Relaxed structures from a DFT study of these cases:
- a Si dangling bond (backed by three O) with As in place of the Si near the interface of SiO2 on Si0.5Ge0.5(001) strained to Si
- a Si dangling bond (backed by three O) near the interface of SiO2 on Si0.5Ge0.5(001) strained to Si

They can include metastable forms and reference structures, such as a clean host or a free molecule. Learned potentials proposed many of the starting structures, and made any amorphous part.

A periodic cell (AsGe44H5O69Si88, charge -2), relaxed in r2SCAN:
207
Lattice="10.8886 0 0 0 10.8886 0 0.5626 0.159 30.5215" pbc="T T T"
O 2.871 8.164 0.12
O 8.383 2.67 0.242
Si 1.698 7.1 0.608
Si 3.933 9.324 0.645
Si 1.335 1.254 0.727
Si 4.4 4.153 0.652
Si 7.287 1.556 0.784
Si 7.505 7.368 0.786
Si 9.129 9.122 0.773
Si 9.443 3.783 0.863
Si 2.795 5.398 1.873
Si 8.312 5.497 2.001
Ge 5.617 8.242 1.957
Ge 0.138 8.25 1.97
Si 2.814 10.88 2.014
Ge 5.725 2.813 2.065
Si 8.269 10.825 2.137
Ge 0.094 2.622 2.189
Ge 4.199 6.769 3.319
Ge 4.218 1.395 3.373
Si 1.536 4.076 3.394
Ge 9.712 6.801 3.435
Si 1.495 9.557 3.442
Si 7.034 4.169 3.486
Si 6.879 9.555 3.5
Ge 9.604 1.268 3.587
Si 2.874 8.181 4.747
Si 2.886 2.774 4.791
Ge 5.562 5.433 4.84
Si 8.305 8.202 4.791
Si 8.315 2.781 4.869
Ge 0.171 5.386 4.851
Ge 0.146 10.805 4.94
Ge 5.531 10.893 4.884
Ge 1.559 1.383 6.234
Si 4.193 4.082 6.242
Ge 1.577 6.808 6.218
Ge 6.99 6.827 6.232
Si 4.15 9.502 6.229
Ge 6.971 1.393 6.259
Si 9.665 4.064 6.272
Si 9.607 9.479 6.279
Si 2.869 5.41 7.639
Si 8.299 5.398 7.618
Ge 0.151 8.169 7.636
Ge 5.58 8.216 7.633
Si 2.839 10.841 7.629
Si 8.286 10.854 7.639
Ge 0.162 2.746 7.668
Ge 5.584 2.777 7.656
Ge 4.179 1.352 9.017
Ge 9.644 6.766 9.03
Si 1.518 9.519 9.047
Ge 9.628 1.345 9.064
Si 1.558 4.076 9.058
Si 6.995 4.088 9.057
Ge 4.199 6.804 9.059
Si 6.958 9.543 9.055
Si 2.892 2.744 10.445
Ge 11.039 5.376 10.449
Si 2.858 8.21 10.446
Si 8.304 8.172 10.391
Ge 5.557 10.878 10.44
Si 8.308 2.756 10.466
Ge 5.609 5.406 10.464
Ge 11.025 10.828 10.471
Ge 1.572 1.343 11.846
Ge 1.556 6.767 11.842
Si 9.601 9.469 11.821
Si 4.167 9.566 11.848
Ge 6.928 1.391 11.87
Si 4.229 4.061 11.864
Si 9.666 4.06 11.878
Ge 7.018 6.805 11.861
Ge 11.082 2.728 13.247
Si 2.918 5.395 13.243
Ge 10.971 8.111 13.202
Ge 5.593 8.246 13.187
Si 8.229 10.79 13.169
Si 8.344 5.403 13.276
Si 2.869 10.873 13.314
Ge 5.571 2.789 13.368
Ge 9.616 1.24 14.491
Si 1.605 4.067 14.647
Ge 4.27 6.846 14.613
Si 1.468 9.435 14.553
Si 7.031 4.141 14.74
Si 6.923 9.533 14.67
Ge 4.171 1.391 14.818
Ge 9.646 6.77 14.752
Si 10.936 10.704 15.849
Si 8.386 2.65 15.953
Si 2.811 8.163 15.962
Ge 11.141 5.381 16.082
Ge 5.824 5.703 16.106
Si 8.277 8.232 16.071
Si 3.033 2.994 16.211
Ge 5.629 10.887 16.17
O 1.084 0.861 16.58
Si 10.091 3.6 17.231
Si 4.241 4.602 17.348
Si 7.333 1.157 17.41
Si 1.844 6.572 17.386
Si 3.993 9.594 17.351
Si 9.444 9.745 17.361
Si 0.814 1.993 17.701
O 2.31 2.638 17.708
Ge 6.958 7.168 17.762
O 3.082 5.632 17.927
O 8.424 10.921 17.932
H 3.09 10.533 18.078
O 5.028 3.972 18.64
H 9.669 3.98 18.594
O 6.83 2.003 18.726
O 1.127 7.199 18.718
O 10.004 8.958 18.705
Si 5.357 8.539 18.873
O 0.355 1.205 19.048
Si 6.34 3.399 19.375
O 7.564 4.471 19.446
Si 10.653 7.663 19.438
O 9.614 6.407 19.485
Si 8.024 6.031 19.646
O 5.959 9.827 19.738
O 4.771 7.521 20.043
Si 10.944 1.227 20.622
O 5.871 3.096 20.884
O 11.066 8.129 20.941
O 9.353 1.165 20.99
O 0.681 2.591 21.194
O 7.761 6.34 21.245
Si 5.663 10.391 21.225
O 4.672 0.775 21.299
O 0.725 10.772 21.256
O 3.278 2.951 21.516
Si 4.58 7.662 21.643
Si 4.742 2.333 21.735
O 1.62 4.958 21.879
Si 10.959 9.43 21.89
O 7.06 10.879 21.855
O 3.052 7.274 22.008
Si 8.616 0.247 22.114
Si 1.805 3.341 22.064
O 4.955 9.188 22.066
O 9.38 9.708 22.156
O 5.528 6.658 22.478
Si 7.033 6.112 22.676
Si 2.335 6.069 22.811
O 7.015 4.549 23.133
O 5.23 2.525 23.273
O 0.816 9.164 23.295
O 8.756 0.974 23.544
O 1.551 2.844 23.579
O 3.472 5.249 23.622
O 1.306 6.666 23.896
O 7.707 6.963 23.881
Si 6.225 3.506 24.099
H 1.997 3.273 24.317
Si 0.672 8.045 24.452
O 10.015 7.769 24.743
Si 8.119 1.22 25.001
O 7.228 2.571 24.953
O 5.358 4.376 25.154
Si 3.939 5.137 25.156
Si 8.589 7.226 25.214
O 7.219 10.815 25.429
O 2.772 4.229 25.83
O 4.073 6.6 25.81
O 1.391 8.513 25.807
O 9.36 1.458 26.006
O 8.748 5.826 26.026
O 7.958 8.372 26.179
O 5.444 8.863 26.204
Si 6.897 9.573 26.434
O 0.797 2.695 26.659
As 2.274 9.684 26.8
Si 4.566 7.681 26.919
Si 10.189 2.248 27.145
Si 2.066 3.58 27.136
O 9.389 3.623 27.476
Si 9.002 5.204 27.507
O 3.271 8.41 27.579
O 3.159 2.626 27.841
O 5.317 4.173 27.912
O 6.933 10.19 27.932
O 5.449 6.851 28
O 1.032 9.872 28.038
O 1.648 4.783 28.109
O 5.41 1.461 28.24
O 10.22 6.045 28.189
O 7.63 5.363 28.335
O 10.379 1.193 28.357
Si 4.611 2.838 28.53
Si 6.045 5.464 28.607
Si 6.178 0.248 29.019
Si 0.604 5.548 29.083
Si 11.038 10.77 29.077
O 9.912 9.797 29.715
O 1.422 6.737 29.796
O 5.107 10.229 29.823
H 7.755 7.295 29.876
O 7.26 0.947 29.977
O 4.474 3.139 30.108
O 10.909 4.478 30.125
O 5.757 5.402 30.2
O 1.04 0.357 30.323
H 2.472 2.354 30.287

A periodic cell (AsGe44H5O69Si88), relaxed in r2SCAN:
207
Lattice="10.8886 0 0 0 10.8886 0 0.5626 0.159 30.5215" pbc="T T T"
O 2.868 8.156 0.139
O 8.377 2.667 0.252
Si 4.397 4.15 0.623
Si 1.692 7.085 0.587
Si 3.936 9.32 0.627
Si 1.319 1.237 0.702
Si 7.28 1.543 0.764
Si 9.445 3.782 0.837
Si 7.501 7.351 0.76
Si 9.134 9.111 0.752
Si 2.799 5.394 1.867
Ge 5.621 8.229 1.944
Ge 5.718 2.803 2.045
Si 8.312 5.496 1.996
Ge 0.139 8.234 1.961
Si 2.811 10.878 2.002
Si 8.273 10.823 2.125
Ge 0.102 2.628 2.171
Ge 4.204 6.763 3.306
Ge 4.218 1.39 3.358
Si 1.532 4.079 3.391
Ge 9.713 6.793 3.427
Si 1.489 9.553 3.43
Si 7.02 4.161 3.472
Si 6.875 9.552 3.489
Ge 9.618 1.266 3.562
Si 2.876 8.175 4.742
Si 2.888 2.765 4.789
Ge 0.172 5.395 4.849
Ge 5.556 5.435 4.832
Si 8.306 8.192 4.796
Si 8.32 2.766 4.857
Ge 0.145 10.809 4.93
Ge 5.529 10.899 4.873
Ge 1.549 1.383 6.226
Ge 6.963 1.395 6.249
Si 4.194 4.084 6.238
Ge 1.569 6.816 6.214
Ge 6.975 6.824 6.224
Si 4.154 9.51 6.22
Si 9.664 4.068 6.259
Si 9.612 9.485 6.275
Si 2.87 5.423 7.644
Si 8.301 5.409 7.622
Ge 0.15 8.169 7.643
Ge 5.578 8.214 7.634
Si 2.839 10.854 7.63
Si 8.29 10.866 7.646
Ge 0.161 2.744 7.667
Ge 5.585 2.774 7.659
Ge 4.181 1.358 9.018
Ge 9.65 6.766 9.034
Si 1.511 9.529 9.05
Ge 9.636 1.349 9.068
Si 1.549 4.082 9.056
Si 6.985 4.096 9.062
Ge 4.206 6.809 9.061
Si 6.949 9.549 9.055
Si 2.889 2.746 10.449
Si 8.301 8.171 10.397
Si 8.307 2.756 10.475
Ge 5.605 5.42 10.475
Ge 11.035 5.383 10.457
Si 2.857 8.21 10.454
Ge 11.026 10.844 10.481
Ge 5.553 10.893 10.451
Ge 1.542 6.781 11.848
Si 9.598 9.481 11.821
Ge 1.564 1.359 11.858
Ge 6.916 1.404 11.877
Si 4.223 4.073 11.871
Si 9.666 4.067 11.888
Ge 7.009 6.817 11.872
Si 4.172 9.572 11.861
Ge 10.961 8.117 13.213
Ge 5.59 8.247 13.206
Si 8.221 10.806 13.176
Ge 11.073 2.729 13.27
Si 2.912 5.414 13.259
Si 8.344 5.417 13.291
Si 2.867 10.89 13.327
Ge 5.564 2.796 13.377
Ge 9.606 1.246 14.505
Ge 4.272 6.85 14.629
Si 1.461 9.442 14.558
Si 1.596 4.077 14.66
Si 7.024 4.148 14.747
Si 6.919 9.541 14.678
Ge 4.176 1.397 14.828
Ge 9.646 6.779 14.766
Si 10.938 10.72 15.864
Si 8.379 2.658 15.969
Si 2.806 8.167 15.971
Ge 11.133 5.385 16.101
Ge 5.821 5.709 16.125
Si 8.274 8.238 16.087
Si 3.028 2.995 16.225
Ge 5.621 10.888 16.184
O 1.088 0.892 16.562
Si 10.085 3.604 17.253
Si 7.322 1.165 17.426
Si 4.24 4.601 17.366
Si 1.836 6.581 17.402
Si 3.982 9.601 17.363
Si 9.448 9.753 17.38
Si 0.811 1.996 17.717
O 2.304 2.65 17.716
Ge 6.954 7.181 17.778
O 3.075 5.634 17.916
O 8.419 10.929 17.921
H 3.066 10.551 18.056
O 5.025 3.974 18.648
H 9.656 3.994 18.608
O 6.821 2.01 18.731
O 1.124 7.211 18.725
O 10.008 8.964 18.709
Si 5.346 8.55 18.889
O 11.232 1.179 19.036
Si 6.337 3.405 19.394
O 7.559 4.48 19.431
O 9.611 6.415 19.478
Si 10.653 7.671 19.459
Si 8.028 6.032 19.66
O 5.951 9.84 19.732
O 4.76 7.523 20.038
Si 10.947 1.222 20.623
O 5.873 3.103 20.897
O 9.357 1.163 20.987
O 11.064 8.135 20.954
O 0.694 2.597 21.15
O 7.759 6.339 21.248
Si 5.664 10.397 21.232
O 4.676 0.781 21.299
O 0.733 10.773 21.259
O 3.282 2.959 21.513
Si 4.572 7.662 21.646
Si 4.74 2.337 21.747
O 7.067 10.875 21.847
O 1.616 4.963 21.864
Si 10.967 9.438 21.909
Si 1.802 3.346 22.047
O 3.044 7.277 22.003
Si 8.62 0.252 22.12
O 4.956 9.188 22.059
O 9.389 9.717 22.172
O 5.521 6.651 22.466
Si 7.024 6.107 22.681
Si 2.33 6.067 22.806
O 7.013 4.546 23.135
O 5.229 2.524 23.283
O 0.826 9.164 23.31
O 8.748 0.991 23.544
O 1.527 2.838 23.555
O 3.47 5.245 23.61
O 1.308 6.661 23.898
O 7.692 6.966 23.882
Si 6.224 3.506 24.108
H 1.978 3.254 24.297
Si 0.668 8.034 24.456
O 10.008 7.757 24.729
Si 8.11 1.22 25.002
O 7.224 2.574 24.969
Si 3.931 5.133 25.145
O 5.356 4.383 25.157
Si 8.584 7.221 25.207
O 7.211 10.81 25.419
O 2.767 4.216 25.815
O 4.054 6.594 25.81
O 1.364 8.49 25.831
O 9.347 1.441 26.02
O 8.741 5.819 26.02
O 7.96 8.366 26.179
O 5.442 8.852 26.19
Si 6.894 9.564 26.415
O 0.789 2.682 26.654
As 2.264 9.673 26.785
Si 4.559 7.677 26.906
Si 10.182 2.24 27.142
Si 2.06 3.568 27.114
O 9.389 3.618 27.485
Si 8.995 5.196 27.494
O 3.274 8.416 27.578
O 3.15 2.617 27.834
O 5.312 4.168 27.912
O 6.926 10.178 27.921
O 5.44 6.85 27.997
O 1.647 4.772 28.096
O 1.05 9.875 28.061
O 5.408 1.461 28.246
O 10.209 6.041 28.188
O 7.628 5.359 28.337
O 10.379 1.194 28.371
Si 4.599 2.834 28.516
Si 6.041 5.463 28.589
Si 6.177 0.239 28.997
Si 0.602 5.54 29.055
Si 11.027 10.76 29.07
O 9.895 9.778 29.702
O 1.42 6.726 29.786
O 5.108 10.225 29.818
H 7.762 7.283 29.851
O 7.262 0.921 29.974
O 4.45 3.136 30.102
O 10.918 4.476 30.119
H 2.454 2.309 30.236
O 5.757 5.401 30.192
O 0.986 0.324 30.367

A periodic cell (AsGe44H5O69Si88), relaxed in HSE06:
207
Lattice="10.8886 0 0 0 10.8886 0 0.5626 0.159 30.5215" pbc="T T T"
O 2.877 8.15 0.157
O 8.375 2.668 0.274
Si 4.405 4.159 0.628
Si 1.702 7.079 0.6
Si 3.942 9.313 0.644
Si 1.327 1.219 0.708
Si 7.282 1.541 0.774
Si 7.516 7.347 0.782
Si 9.145 9.111 0.762
Si 9.445 3.78 0.855
Si 2.812 5.399 1.88
Si 8.316 5.491 2.016
Ge 0.144 8.229 1.971
Ge 5.63 8.223 1.956
Si 2.806 10.861 2.018
Ge 5.715 2.799 2.051
Si 8.277 10.82 2.13
Ge 0.114 2.621 2.173
Ge 4.211 6.763 3.319
Ge 4.214 1.384 3.362
Si 1.542 4.076 3.394
Ge 9.718 6.791 3.438
Si 1.492 9.543 3.446
Si 7.019 4.156 3.481
Si 6.882 9.55 3.495
Ge 9.623 1.264 3.566
Si 2.89 2.763 4.794
Ge 5.558 5.431 4.841
Si 2.88 8.171 4.753
Si 8.31 8.191 4.801
Si 8.323 2.764 4.859
Ge 0.179 5.389 4.852
Ge 0.145 10.805 4.936
Ge 5.53 10.897 4.875
Ge 1.552 1.38 6.229
Si 4.194 4.081 6.243
Ge 1.574 6.809 6.22
Ge 6.978 6.822 6.228
Si 4.155 9.509 6.224
Ge 6.966 1.391 6.251
Si 9.666 4.065 6.259
Si 9.611 9.482 6.28
Si 2.873 5.417 7.648
Si 8.305 5.404 7.621
Ge 0.152 8.165 7.642
Ge 5.579 8.213 7.635
Si 2.841 10.85 7.631
Si 8.29 10.863 7.648
Ge 0.161 2.741 7.667
Ge 5.588 2.771 7.659
Ge 4.183 1.356 9.016
Ge 9.651 6.764 9.033
Si 1.513 9.525 9.047
Ge 9.635 1.348 9.068
Si 1.55 4.079 9.056
Si 6.989 4.094 9.059
Ge 4.206 6.808 9.063
Si 6.951 9.547 9.055
Si 2.889 2.744 10.445
Si 8.301 8.169 10.392
Ge 5.554 10.891 10.449
Si 8.306 2.755 10.472
Ge 5.607 5.417 10.47
Ge 11.036 5.382 10.455
Si 2.854 8.21 10.452
Ge 11.026 10.841 10.475
Ge 1.542 6.78 11.848
Si 9.596 9.479 11.813
Ge 1.565 1.355 11.851
Ge 6.915 1.403 11.877
Si 4.223 4.071 11.862
Si 9.662 4.066 11.881
Ge 7.009 6.816 11.867
Si 4.168 9.573 11.855
Si 2.915 5.411 13.249
Ge 10.958 8.119 13.209
Ge 5.584 8.245 13.194
Si 8.221 10.799 13.169
Ge 11.071 2.727 13.257
Si 8.342 5.415 13.282
Si 2.866 10.887 13.321
Ge 5.558 2.795 13.371
Ge 9.609 1.244 14.494
Si 1.595 4.074 14.643
Ge 4.269 6.849 14.621
Si 1.462 9.445 14.556
Si 7.02 4.149 14.735
Si 6.914 9.538 14.665
Ge 4.17 1.394 14.823
Ge 9.639 6.779 14.757
Si 8.375 2.656 15.947
Si 10.934 10.719 15.857
Si 2.805 8.166 15.965
Ge 11.132 5.384 16.076
Ge 5.82 5.711 16.116
Si 8.256 8.232 16.076
Si 3.015 2.994 16.213
Ge 5.619 10.883 16.172
O 1.073 0.875 16.583
Si 10.077 3.607 17.223
Si 4.231 4.598 17.349
Si 7.321 1.167 17.406
Si 1.831 6.575 17.386
Si 3.983 9.597 17.356
Si 9.434 9.747 17.355
Si 0.798 2.003 17.712
O 2.289 2.654 17.698
Ge 6.945 7.176 17.778
O 3.07 5.632 17.897
O 8.416 10.93 17.894
H 3.069 10.549 18.042
O 5.025 3.972 18.624
H 9.637 4.013 18.569
O 6.82 2.018 18.704
O 1.108 7.201 18.701
O 9.998 8.95 18.673
Si 5.339 8.55 18.892
O 11.215 1.224 19.047
Si 6.33 3.404 19.376
O 7.551 4.477 19.425
Si 10.644 7.67 19.437
O 9.603 6.417 19.477
Si 8.024 6.025 19.66
O 5.939 9.841 19.732
O 4.758 7.529 20.044
Si 10.937 1.244 20.632
O 5.855 3.097 20.872
O 11.063 8.155 20.921
O 9.351 1.182 21.004
O 0.684 2.609 21.176
O 7.758 6.324 21.247
Si 5.658 10.399 21.229
O 0.723 10.787 21.245
O 4.668 0.78 21.294
O 3.272 2.956 21.517
Si 4.731 2.335 21.736
Si 4.577 7.669 21.651
O 7.063 10.877 21.836
O 1.619 4.966 21.886
Si 10.959 9.448 21.883
O 3.054 7.274 22.008
Si 8.612 0.252 22.117
Si 1.8 3.349 22.063
O 4.952 9.195 22.06
O 9.382 9.72 22.142
O 5.538 6.674 22.472
Si 7.032 6.11 22.683
Si 2.333 6.077 22.817
O 6.997 4.553 23.141
O 5.23 2.523 23.265
O 0.812 9.172 23.283
O 8.74 0.961 23.553
O 1.537 2.84 23.57
O 3.468 5.26 23.627
O 1.309 6.684 23.896
O 7.721 6.957 23.878
Si 6.214 3.5 24.101
H 1.971 3.269 24.311
Si 0.671 8.06 24.445
O 10.018 7.781 24.744
Si 8.105 1.218 25.005
O 7.218 2.568 24.95
O 5.338 4.354 25.159
Si 3.928 5.127 25.156
Si 8.596 7.232 25.209
O 7.205 10.819 25.443
O 2.754 4.226 25.826
O 4.074 6.581 25.826
O 1.383 8.543 25.797
O 9.343 1.458 26.014
O 8.762 5.837 26.029
O 7.955 8.374 26.171
O 5.442 8.848 26.211
Si 6.89 9.566 26.428
O 0.792 2.675 26.668
As 2.277 9.684 26.792
Si 4.56 7.67 26.919
Si 10.18 2.241 27.142
Si 2.058 3.567 27.124
O 9.396 3.625 27.482
Si 9.006 5.203 27.498
O 3.266 8.407 27.567
O 3.161 2.628 27.835
O 5.334 4.163 27.923
O 6.916 10.178 27.934
O 5.436 6.845 28.014
O 1.047 9.884 28.047
O 1.641 4.758 28.114
O 10.218 6.039 28.202
O 5.403 1.462 28.275
O 7.636 5.372 28.331
O 10.367 1.184 28.36
Si 4.604 2.842 28.526
Si 6.053 5.463 28.596
Si 6.176 0.239 29.015
Si 0.604 5.535 29.072
Si 11.026 10.758 29.064
O 9.908 9.773 29.713
O 1.434 6.709 29.803
O 5.115 10.227 29.844
H 7.783 7.265 29.876
O 7.263 0.919 29.986
O 4.437 3.163 30.104
O 10.91 4.485 30.139
O 5.777 5.397 30.198
H 2.503 2.279 30.259
O 0.99 0.333 30.351
